Calculated properties

We ran r2SCAN+rVV10 on hexagonal niobium nitride (10-10)/cubic aluminum arsenide (110) (remark: this method failed a lab check: work of separation) and found that its work of separation is 1.03 J m⁻².
We ran r²SCAN on the Co3Ti/a-Al2O3 interface (remark: a learned potential made the glass; this method failed a lab check: effective work function on HfO₂) and found that its effective metal work function is 4.20 eV.
We ran r2SCAN+rVV10 on monolayer antimonene supported on Ti3C2Cl2 and found that its unrelaxed separation energy per unit area is 0.199 J m⁻², its equilibrium interlayer distance deq is 3.65 Å, its contact work function is 4.52 eV and its vacuum-level shift ΔE_vac upon sheet adsorption is 0.0802 eV.
We ran r2SCAN+rVV10 with HSE06 band edges on a rhombohedral zinc hexafluorostannate (01-12)/trigonal silicon nitride (10-10) junction and found that its VBO (ZnSnF6 − Si3N4) is -2.34 eV and its CBO (ZnSnF6 − Si3N4) is -2.16 eV.
We ran r2SCAN+rVV10 on t-ZrO2 (001)/cubic lead titanate (100) and found that its work of separation is 1.37 J m⁻², its shortest nearest-neighbour distance across the interface is 1.93 Å and its interface dipole Δ is 0.814 eV.
We ran r2SCAN+rVV10 on CsCl-type HoMg (100)/cubic scandium monoselenide (100) and found that its work of separation is 1.86 J m⁻², its shortest nearest-neighbour distance across the interface is 2.76 Å and its work function of HoMg minus that of ScSe is -0.00703 eV.
When tetragonal zirconium dihydride (101)/hexagonal barium nickelate (10-10) is calculated with r2SCAN+rVV10 with HSE06 band edges (remark: this method failed a lab check: a barrier's change between two metals on one substrate), the electron Schottky barrier is 0.596 eV and the hole Schottky barrier is 2.60 eV.
When rock-salt niobium nitride (100)/triclinic calcium pyrovanadate (100) is calculated with r2SCAN+rVV10 (remark: this method failed a lab check: work of separation), the work of separation is 1.92 J m⁻².
When I4/mcm Ta2Ni(211) on I4/m Nb5Te4(100) is calculated with r2SCAN+rVV10, the work of separation is 2.19 J m⁻², the shortest nearest-neighbour distance across the interface is 2.50 Å and the work function of Ta2Ni minus that of Nb5Te4 is 0.238 eV.
We ran r2SCAN+rVV10 on cubic boron phosphide (100)/cubic scandium oxide (100) and found that its work of separation is 2.20 J m⁻², its shortest nearest-neighbour distance across the interface is 1.31 Å and its interface dipole Δ is 2.46 eV.
When I4/mmm Pt2Si(101) on I4/mcm Hf2Ge(211) is calculated with r2SCAN+rVV10, the work of separation is 3.21 J m⁻², the shortest nearest-neighbour distance across the interface is 2.32 Å and the work function of Pt2Si minus that of Hf2Ge is 1.00 eV.
We ran r2SCAN+rVV10 on Fm-3m TbN(100) on F-43m InP(110) and found that its work of separation is 0.708 J m⁻², its shortest nearest-neighbour distance across the interface is 2.33 Å and its interface dipole Δ is -1.64 eV.